V2C in P-31m / DFT (r2SCAN) / mass density 5.84 g/cm³ / decomposition energy (negative if stable) 14 meV/atom / cohesive energy E_c 6.21 eV/atom / N(E_F) 0.43 per eV per atom [expt.: V2C (phase not stated): density 5.75 g/cm³ (X-ray)]
monoclinic Mg(ClO₄)₂ (magnesium perchlorate) in No. 14 / DFT (r2SCAN) / net magnetic moment μ 0.00 Bohr magnetons per atom
orthorhombic TaNiB₂ in No. 62, (201) face, no spin / DFT (r2SCAN) / work function φ 4.77 eV
rhombohedral CePa₂O₇ in No. 166 / r2SCAN+rVV10 / bulk modulus B_0 207 GPa
AcGaO3 in Pm-3m / DFT (r2SCAN) / cell volume per atom 12.3 Å^3/atom
MnP-type palladium monogermanide in No. 62 / isotropic Eliashberg theory in r2SCAN / isotropic Eliashberg T_c (r2SCAN, SOC-corrected where applicable) 0.0 K
LaTaON2 in Fmmm, start: r²SCAN / GW (G₀W₀@r2SCAN) / theoretical bandgap 1.58 eV [expt.: LaTaON2 (phase not stated): optical gap 2.0 eV (powder, diffuse reflectance onset)]
tetragonal Ni₆SiAs in No. 123, (001) face, no spin / DFT (r2SCAN) / work function φ 4.34 eV